Calculated properties

crystal	symmetry	system	functional	remark	P 2p core-level shift relative to the perfect crystal [eV]	P 2p BE shift due to initial-state effects, relative to the perfect lattice [eV]	final-state term of the P 2p CLS (referenced to the defect-free bulk) [eV]
zinc-blende indium phosphide	F-43m, no. 216	Sn_In-Cd_In, charge 0, atom: P with 1 Sn at 2.50 Å, 2 In at 2.57 Å and 1 Cd at 2.58 Å, 2.5 Å from the defect	r2SCAN ΔSCF	such values missed their lab check, which had only other elements; one k-point can split like atoms by about 0.3 eV	0.13	0.13	0.00
zinc-blende GaP	F-43m	Sc on Ga's site, charge 0, atom: P with 3 Ga at 2.35 Å and 1 Sc at 2.51 Å, 2.5 Å from the defect	r2SCAN ΔSCF	such values missed their lab check, which had only other elements; one k-point can split like atoms by about 0.3 eV	-0.41	-0.49	0.08